6H-SiC (P63mc), electrons by PBEsol on HSE06 bands → m*_DOS (all valleys, 300 K) 1.7 mₑ, effective density of states N_eff at room temperature 5.8 ×10¹⁹ per cm³, modelled thermoelectric power at 1 × 10¹⁸ carriers/cm³ and 300 K -490 μV/K, highest model-predicted power factor (PF) at room temperature 76 μW/(cm K²), optical permittivity ε_opt 6.40, ε_s 9.8
2H β-GaSe, positive charge carriers (holes) by PBEsol on HSE06 bands with spin–orbit coupling → m*_DOS (all valleys, 300 K) 0.65 mₑ, effective density of states N_eff at room temperature 1.3 ×10¹⁹ per cm³, modelled thermoelectric power at 1 × 10¹⁸ carriers/cm³ and 300 K 400 μV/K, highest model-predicted power factor (PF) at room temperature 7.2 μW/(cm K²), optical permittivity ε_opt 6.60, ε_s 8.7
HgO (P3221), holes by PBEsol on HSE06 bands with spin–orbit coupling → m*_DOS (all valleys, 300 K) 3.8 mₑ, effective density of states N_eff at room temperature 18 ×10¹⁹ per cm³, modelled thermoelectric power at 1 × 10¹⁸ carriers/cm³ and 300 K 630 μV/K, highest model-predicted power factor (PF) at room temperature 6.9 μW/(cm K²), optical permittivity ε_opt 5.40, ε_s 11.3
ordered Cd₀.₅Zn₀.₅Te (P4̄m2), positive charge carriers (holes) by PBEsol on HSE06 bands with spin–orbit coupling → m*_DOS (all valleys, 300 K) 0.38 mₑ, effective density of states N_eff at room temperature 0.60 ×10¹⁹ per cm³, modelled thermoelectric power at 1 × 10¹⁸ carriers/cm³ and 300 K 380 μV/K, highest model-predicted power factor (PF) at room temperature 9.9 μW/(cm K²), optical permittivity ε_opt 7.30, ε_s 10.1
h-BN (P63/mmc), electrons by PBEsol on HSE06 bands (remark: The power factor isn't converged with the carriers' mesh of wavevectors) → m*_DOS (all valleys, 300 K) 2.4 mₑ, effective density of states N_eff at room temperature 9.3 ×10¹⁹ per cm³, modelled thermoelectric power at 1 × 10¹⁸ carriers/cm³ and 300 K -590 μV/K, highest model-predicted power factor (PF) at room temperature 44 μW/(cm K²), optical permittivity ε_opt 3.70, ε_s 5.1
ScRhF₆ (R3̄), positive charge carriers (holes) by PBEsol on HSE06 bands with spin–orbit coupling (remark: At their thermal speed the carriers would travel less than 0.5 nm between collisions, so transport in bands, which the calculation assumes, doesn't hold) → m*_DOS (all valleys, 300 K) 16 mₑ, effective density of states N_eff at room temperature 160 ×10¹⁹ per cm³, modelled thermoelectric power at 1 × 10¹⁸ carriers/cm³ and 300 K 800 μV/K, highest model-predicted power factor (PF) at room temperature 1.5 μW/(cm K²), optical permittivity ε_opt 2.60, ε_s 6.4
ilmenite MgTiO₃, free carriers (electrons) by PBEsol on HSE06 bands (remark: At their thermal speed the carriers would travel less than 0.5 nm between collisions, so transport in bands, which the calculation assumes, doesn't hold) → m*_DOS (all valleys, 300 K) 17 mₑ, effective density of states N_eff at room temperature 180 ×10¹⁹ per cm³, modelled thermoelectric power at 1 × 10¹⁸ carriers/cm³ and 300 K -780 μV/K, highest model-predicted power factor (PF) at room temperature 9.9 μW/(cm K²), optical permittivity ε_opt 4.10, ε_s 18.6
orthorhombic GeS (Pnma), holes by PBEsol on HSE06 bands → m*_DOS (all valleys, 300 K) 1.2 mₑ, effective density of states N_eff at room temperature 3.1 ×10¹⁹ per cm³, modelled thermoelectric power at 1 × 10¹⁸ carriers/cm³ and 300 K 470 μV/K, highest model-predicted power factor (PF) at room temperature 2.5 μW/(cm K²), optical permittivity ε_opt 10.8, ε_s 18.7